Compound & Symmetry & Case & Method & Remark & Defect formation energy [eV] \\
\hline
CuInAl$_{4}$O$_{8}$ (copper indium aluminum oxide) & F$\bar{4}$3m, No. 216 & Va$_{\mathrm{O}}^{×}$ center (next to 3 Al and 1 Cu), 28-atom cell, from the pure elements & r2SCAN meta-GGA & - & 5.33 \\
Mg-Nb-Ga compound MgNbGa$_{2}$ & P4/mmm, No. 123 & Va$_{\mathrm{Nb}}^{×}$ center, 32-atom cell, from the pure elements & HSE06 hybrid DFT & doubtful: it includes the strain energy of another functional's geometry & -0.32 \\
Zr$_{3}$TiMo$_{2}$N$_{6}$ (zirconium titanium molybdenum nitride) & P$\bar{1}$, No. 2 & Mo$_{\mathrm{Zr}}^{×}$ center (site 2 of 2), 36-atom cell, from the pure elements & r2SCAN meta-GGA & - & 2.56 \\
Cr5B2Ge & I4/mcm & neutral B vacancy, 32-atom cell, from the pure elements & PET-OMAD-S (machine-learned potential) & - & 2.20 \\
Ba$_{2}$AuInO$_{4}$ (barium gold indium oxide) & P4/mmm, No. 123 & In$_{\mathrm{Au}}^{×}$ center, 32-atom cell, from the pure elements & DFT-LDA & doubtful: it includes the strain energy of another functional's geometry & 0.41 \\
CeNi$_{4}$B (cerium nickel boride) & P6/mmm, No. 191 & Va$_{\mathrm{B}}^{×}$ center, 36-atom cell, from the pure elements & r2SCAN meta-GGA & - & 1.07 \\
Sb$_{6}$S$_{4}$Se$_{2}$Te$_{3}$ & - & Sb$_{\mathrm{S}}^{×}$ center (site 3 of 4) in a sheet, 30-atom cell, from the pure elements & PET-OMat-S (machine-learned potential) & - & 0.81 \\
Ag-In-Sn compound Ag$_{5}$InSn & P4/mmm, No. 123 & Va$_{\mathrm{In}}^{×}$ center, 28-atom cell, from the pure elements & PET-OMAD-S (machine-learned potential) & - & 1.19 \\
Sc-Pd-Cu-In compound Sc$_{4}$Pd$_{2}$CuIn & R$\bar{3}$m, No. 166 & In$_{\mathrm{Pd}}^{×}$ center, 32-atom cell, from the pure elements & TM & doubtful: it includes the strain energy of another functional's geometry & 0.69 \\
Mg-Ag-Zn compound Mg$_{5}$Ag$_{2}$Zn & Pbam, No. 55 & Va$_{\mathrm{Mg}}^{×}$ center (next to 4 Ag, 8 Mg and 2 Zn), 32-atom cell, from the pure elements & HSE06 hybrid DFT & doubtful: it includes the strain energy of another functional's geometry & 0.26 \\
In$_{7}$AlSb$_{8}$ (indium aluminum antimonide) & Amm2, No. 38 & Al$_{\mathrm{In}}^{×}$ center (site 2 of 4), 32-atom cell, from the pure elements & SevenNet-0 (machine-learned potential) & - & -0.12 \\
Co2Pd3Ni3 & Cm & neutral Ni-on-Pd antisite (next to 4 Co, 5 Ni and 3 Pd), 24-atom cell, from the pure elements & SOGGA & doubtful: it includes the strain energy of another functional's geometry & 0.19 \\
La-Zn-In compound La$_{2}$ZnIn & P4/mmm, No. 123 & In$_{\mathrm{Zn}}^{×}$ center, 32-atom cell, from the pure elements & MACE-MPA-0 (machine-learned potential) & - & -0.28 \\
Co$_{5}$Ni$_{2}$Ge$_{4}$ (cobalt nickel germanide) & P3m1, No. 156 & Va$_{\mathrm{Ni}}^{×}$ center (14-fold site), 33-atom cell, from the pure elements & DFT (PBEsol) & - & 1.15 \\
In$_{5}$Al$_{2}$As$_{6}$Sb & Cm, No. 8 & H$_{\mathrm{i}}^{×}$ center, 28-atom cell, from the pure elements & r2SCAN+rVV10 & doubtful: it includes the strain energy of another functional's geometry & 1.74 \\
Sr2Ir3PtGa4 & P-4m2 & neutral Pt-on-Ga antisite (site 1 of 3), 30-atom cell, from the pure elements & r2SCAN+D3(BJ) & - & 1.16 \\